Computed values

ordered K2.5Li0.5As in P6_3/mmc, #194 by r²SCAN+rVV10 -> pressure coefficient of the band gap dE_g/dP 102 meV/GPa, calculated slope of Eg versus the natural logarithm of volume -1.69 eV, calculated logarithmic volume derivative of the minimum direct bandgap -2.24 eV, K 16.5 GPa
Ca2SrSbO6 in P1, #1 by DFT-r2SCAN -> pressure coefficient of the band gap dE_g/dP -1.1 meV/GPa, calculated slope of Eg versus the natural logarithm of volume 0.11 eV, calculated logarithmic volume derivative of the minimum direct bandgap 0.04 eV, logarithmic volume derivative of the magnetic moment 0.17, K 98.9 GPa
IrRuSrO6 in P312, #149 by DFT-r2SCAN -> pressure coefficient of the band gap dE_g/dP -8.1 meV/GPa, calculated slope of Eg versus the natural logarithm of volume 0.70 eV, calculated logarithmic volume derivative of the minimum direct bandgap 0.42 eV, logarithmic volume derivative of the magnetic moment 0.40, K 87.2 GPa
IrSbSe in Pca2_1, #29 by DFT-r2SCAN -> pressure coefficient of the band gap dE_g/dP -7.5 meV/GPa, calculated slope of Eg versus the natural logarithm of volume 1.07 eV, calculated logarithmic volume derivative of the minimum direct bandgap 0.26 eV, K 143 GPa